- C₂₁H₁₅FO (C2, monoclinic): r2SCAN+rVV10 n(F 2p) per atom summed over filled states 5.2, normalized first moment of the occupied F 2p projected density of states about the VBM -6.32 eV
- RbNa3SnO4 (I41/a): r²SCAN n(O 2p) per atom summed over filled states 5.2, normalized first moment of the occupied O 2p projected density of states about the VBM -0.79 eV
- Hf₄O (Fdd2, orthorhombic): r²SCAN n(Hf 5d) per atom summed over filled states 2.9, centre of gravity of the occupied Hf 5d states with respect to the Fermi energy -1.86 eV, n(O 2p) per atom summed over filled states 4.8, centre of gravity of the occupied O 2p states with respect to the Fermi energy -7.64 eV
- Ca5Ga (P4/mmm): r²SCAN n(Ga 4s) per atom summed over filled states 1.7, centre of gravity of the occupied Ga 4s states with respect to the Fermi energy -5.73 eV, n(Ga 4p) per atom summed over filled states 3.1, centre of gravity of the occupied Ga 4p states with respect to the Fermi energy -1.33 eV
- In₂Nb₄CN (P3̄m1, trigonal): r²SCAN n(Nb 4d) per atom summed over filled states 4.0, centre of gravity of the occupied Nb 4d states with respect to the Fermi energy -3.08 eV, n(In 5s) per atom summed over filled states 1.1, centre of gravity of the occupied In 5s states with respect to the Fermi energy -6.09 eV, n(In 5p) per atom summed over filled states 2.1, centre of gravity of the occupied In 5p states with respect to the Fermi energy -3.33 eV
- BiAuPd₄ (C2/m, monoclinic): r²SCAN n(Pd 4d) per atom summed over filled states 9.4, centre of gravity of the occupied Pd 4d states with respect to the Fermi energy -2.49 eV, n(Au 5d) per atom summed over filled states 9.7, centre of gravity of the occupied Au 5d states with respect to the Fermi energy -4.41 eV, n(Bi 6s) per atom summed over filled states 1.7, centre of gravity of the occupied Bi 6s states with respect to the Fermi energy -11.37 eV
- V₂KIO₈ (C2/m, monoclinic): r²SCAN n(K 3p) per atom summed over filled states 6.0, normalized first moment of the occupied K 3p projected density of states about the VBM -11.76 eV, n(V 3d) per atom summed over filled states 2.9, normalized first moment of the occupied V 3d projected density of states about the VBM -3.80 eV, n(I 5p) per atom summed over filled states 1.9, normalized first moment of the occupied I 5p projected density of states about the VBM -7.06 eV
- C₂₂H₁₇As (P2₁, monoclinic): r2SCAN+rVV10 n(As 4p) per atom summed over filled states 2.9, normalized first moment of the occupied As 4p projected density of states about the VBM -3.00 eV
- C₁₇H₁₆O₄S (Cc, monoclinic): r2SCAN+rVV10 n(S 3p) per atom summed over filled states 3.9, normalized first moment of the occupied S 3p projected density of states about the VBM -3.05 eV
- V₂NpPoO₈ (Cm, monoclinic): r2SCAN+U n(Po 6p) per atom summed over filled states 1.6, normalized first moment of the occupied Po 6p projected density of states about the VBM -6.95 eV, n(O 2p) per atom summed over filled states 4.8, normalized first moment of the occupied O 2p projected density of states about the VBM -4.82 eV
- Al₂Ni₆Dy₃ (Im3̄m, cubic): r²SCAN n(Dy 5d) per atom summed over filled states 2.3, centre of gravity of the occupied Dy 5d states with respect to the Fermi energy -2.48 eV, n(Ni 3d) per atom summed over filled states 8.9, centre of gravity of the occupied Ni 3d states with respect to the Fermi energy -2.07 eV, n(Al 3p) per atom summed over filled states 2.4, centre of gravity of the occupied Al 3p states with respect to the Fermi energy -3.20 eV
- Ba2Ga3Al4Si (P-4m2): r²SCAN n(Al 3p) per atom summed over filled states 2.2, centre of gravity of the occupied Al 3p states with respect to the Fermi energy -3.60 eV, n(Si 3p) per atom summed over filled states 3.0, centre of gravity of the occupied Si 3p states with respect to the Fermi energy -3.25 eV
- Sr₄LiSi₄N₈F (P4nc, tetragonal): r²SCAN n(Si 3p) per atom summed over filled states 1.2, normalized first moment of the occupied Si 3p projected density of states about the VBM -5.11 eV, n(N 2p) per atom summed over filled states 4.7, normalized first moment of the occupied N 2p projected density of states about the VBM -2.82 eV, n(F 2p) per atom summed over filled states 5.8, normalized first moment of the occupied F 2p projected density of states about the VBM -6.03 eV
- Na₂VO₈P₂ (P4bm, tetragonal): r2SCAN+U n(V 3d) per atom summed over filled states 3.0, normalized first moment of the occupied V 3d projected density of states about the VBM -3.46 eV, n(P 3p) per atom summed over filled states 1.1, normalized first moment of the occupied P 3p projected density of states about the VBM -6.68 eV, n(O 2p) per atom summed over filled states 5.0, normalized first moment of the occupied O 2p projected density of states about the VBM -4.27 eV
- Al₇Au₃Sc (R3̄c, rhombohedral): r²SCAN n(Sc 3d) per atom summed over filled states 1.9, centre of gravity of the occupied Sc 3d states with respect to the Fermi energy -1.74 eV, n(Au 5d) per atom summed over filled states 9.5, centre of gravity of the occupied Au 5d states with respect to the Fermi energy -6.24 eV, n(Al 3p) per atom summed over filled states 2.3, centre of gravity of the occupied Al 3p states with respect to the Fermi energy -3.95 eV
- MoRu6Al5 (Immm): r²SCAN n(Mo 4d) per atom summed over filled states 4.8, centre of gravity of the occupied Mo 4d states with respect to the Fermi energy -3.69 eV, n(Ru 4d) per atom summed over filled states 7.5, centre of gravity of the occupied Ru 4d states with respect to the Fermi energy -2.36 eV, n(Al 3p) per atom summed over filled states 2.0, centre of gravity of the occupied Al 3p states with respect to the Fermi energy -3.71 eV